{"formula": "Ga2TeSe2", "sg": "Cc", "xc": "r2SCAN+rVV10", "elastic constant (C46) [GPa]": -1.4}
{"formula": "CaMg2(PO4)2", "sg": "P-3", "xc": "r2SCAN", "energy above hull [meV/atom]": 26, "cohesive energy [eV/atom]": 5.62, "density [g/cm³]": 2.66}